Calculated properties

With r2SCAN molecular dynamics, we obtain for a primary knock-on oxygen atom in HfO2 (hafnium oxide) (monoclinic baddeleyite structure, axes a < b < c, β = 99°, bonded to 3 Hf, 192-atom cell at 0 K, kicked along [-1 -0.35 0.36], 68° from pointing at a bonded neighbour, on a line that passes 0.8 Å from the Hf atom 3.5 Å ahead, one trajectory after a recoil of 35.7 eV) a recoil atom displacement after 312.26 fs of 3.52 Å and a recoil atom displacement after 469.75 fs of 3.51 Å.
With r2SCAN molecular dynamics, we obtain for a primary knock-on silicon atom in Si (silicon) in Fd-3m (PKA bonded to 4 Si, 144-atom supercell, T = 0 K, recoil about 3° off [221] and 19° from the direction to a bonded neighbor, impact parameter 0.8 Å with the Si atom 2.2 Å ahead, single trajectory at a PKA energy of 15.7 eV) a recoil atom displacement after 37.65 fs of 1.67 Å, a recoil atom displacement after 55.36 fs of 2.06 Å and a recoil atom displacement after 86.27 fs of 2.35 Å.
With r2SCAN molecular dynamics, we obtain for a primary knock-on nitrogen atom in AlN (aluminum nitride) in P6_3mc (WZ, 4 bonds to Al, 192-atom cell, 0 K, knock-on ≈3° off [000-1], 3° from head-on with a bonded atom, impact parameter b = 0.1 Å to Al 1.9 Å ahead, E_PKA = 117 eV, single run) a recoil atom displacement after 292.4 fs of 0.32 Å and a recoil atom displacement after 437.7 fs of 0.75 Å.
Calculations on a primary knock-on arsenic atom in GaAs (gallium arsenide) in F-43m (144-atom simulation box at 0 K, one trajectory at recoil energy 27.1 eV, 4 bonded Ga neighbours, knock-on direction tilted approx. 3° from [110] and 33° from the direction towards one of them, As atom 4.0 Å forward along the recoil axis and 0.2 Å off it) with r2SCAN molecular dynamics yield a recoil atom displacement after 680.54 fs of 4.36 Å and a recoil atom displacement after 1018.04 fs of 4.65 Å.
With r2SCAN molecular dynamics, we obtain for a primary knock-on nitrogen atom in Si3N4 (silicon nitride) (β-phase Si3N4, 20.6 eV primary knock-on atom from a site off the C3 axes, 3-fold coordinated by Si, 182-atom simulation cell at 0 K, launched roughly 3° off [0001], 34° from head-on with a bonded neighbour, aimed to miss the N atom 2.9 Å ahead by 0.1 Å, one run) a recoil atom displacement after 26.78 fs of 1.94 Å, a recoil atom displacement after 40.1 fs of 1.75 Å, a recoil atom displacement after 57.73 fs of 1.75 Å, a recoil atom displacement after 88.48 fs of 1.96 Å, a recoil atom displacement after 130.59 fs of 1.72 Å and a recoil atom displacement after 196.66 fs of 1.32 Å.
Calculations on a primary knock-on germanium atom in Ge (germanium) in Fd-3m (PKA coordinated by 4 Ge, 144-atom supercell, 0 K, recoil direction [-1 -0.32 -0.49], 54° from the direction to a bonded neighbor, impact parameter 0.6 Å with the Ge atom 4.7 Å ahead, single trajectory, PKA energy 14.3 eV) with r2SCAN molecular dynamics yield a recoil atom displacement after 6.68 fs of 0.41 Å, a recoil atom displacement after 8.56 fs of 0.52 Å, a recoil atom displacement after 12.41 fs of 0.74 Å, a recoil atom displacement after 18.49 fs of 1.08 Å, a recoil atom displacement after 27.13 fs of 1.52 Å and a recoil atom displacement after 41.17 fs of 2.18 Å.
With r2SCAN molecular dynamics, we obtain for a primary knock-on silicon atom in SiC (silicon carbide) in P6_3mc (one simulation of a 20.6 eV primary knock-on atom with 4 bonds to C on one of the crystallographically distinct 4H sites, supercell of 192 atoms at 0 K, launched in the [1 -0.01 -0.99 -0.23] direction, 4° from head-on to a bonded atom, along a line missing the carbon atom 1.9 Å ahead by 0.1 Å) a recoil atom displacement after 3.78 fs of 0.44 Å, a recoil atom displacement after 5.7 fs of 0.62 Å, a recoil atom displacement after 7.75 fs of 0.77 Å, a recoil atom displacement after 11.5 fs of 0.92 Å, a recoil atom displacement after 16.66 fs of 1.01 Å and a recoil atom displacement after 25.39 fs of 1.03 Å.